Simulation summary

Task: estimate the RPBE//rev-vdW-DF2 result for the reaction Mo(CH2CHCH2)Cp(CO)2(g) + 8 H2O(g) → Mo(s) + 10 CO(g) + 13 H2(g) (remark: this method missed its lab check, putting depositions too far uphill).
Answer: electronic reaction energy 13.47 eV, reaction free energy with each gas at 1 bar (200 °C) 1.68 eV, reaction free energy with each gas at 1 bar (300 °C) -0.17 eV and reaction free energy with each gas at 1 bar (400 °C) -2.05 eV

Q: What does r²SCAN+rVV10//rev-vdW-DF2 give for the reaction Ru(chd)(CO)3(g) + 3 O3(g) → Ru(s) + C6H6(g) + 3 CO2(g) + H2(g) + 3 O2(g) (chd: 1,3-cyclohexadiene) (remark: this method missed its lab check, putting depositions too far uphill)?
A: The electronic reaction energy is -12.21 eV, the reaction free energy with each gas at 1 bar (200 °C) is -14.77 eV, the reaction free energy with each gas at 1 bar (300 °C) is -15.27 eV and the reaction free energy with each gas at 1 bar (400 °C) is -15.76 eV.

Q: What does RPBE//rev-vdW-DF2 give for the reaction RhCl(PF3)2(g) + 1/2 H2O(g) → Rh(s) + 2 PF3(g) + 1/4 O2(g) + HCl(g) (remark: this method missed its lab check, putting depositions too far uphill)?
A: The electronic reaction energy is 1.27 eV, the reaction free energy with each gas at 1 bar (200 °C) is -0.09 eV, the reaction free energy with each gas at 1 bar (300 °C) is -0.34 eV and the reaction free energy with each gas at 1 bar (400 °C) is -0.57 eV.

Task: estimate the rev-vdW-DF2 result for the reaction 1/2 [IrCl3]2(g) + 3/2 SiH4(g) → Ir(s) + 3/2 SiCl2(g) + 3 H2(g) (remark: this method missed its lab check, putting depositions too far uphill).
Answer: electronic reaction energy -2.21 eV, reaction free energy with each gas at 1 bar (200 °C) -3.92 eV, reaction free energy with each gas at 1 bar (300 °C) -4.24 eV and reaction free energy with each gas at 1 bar (400 °C) -4.56 eV

Task: estimate the RPBE//rev-vdW-DF2 result for the reaction Ni(acac)2(g) + 2 SiH4(g) → NiSi2(s) + 3 C2H2(g) + 4 CO(g) + 8 H2(g) (acac: acetylacetonate) (remark: this method missed its lab check, putting depositions too far uphill).
Answer: electronic reaction energy 10.67 eV, reaction free energy with each gas at 1 bar (200 °C) 1.16 eV, reaction free energy with each gas at 1 bar (300 °C) -0.50 eV and reaction free energy with each gas at 1 bar (400 °C) -2.18 eV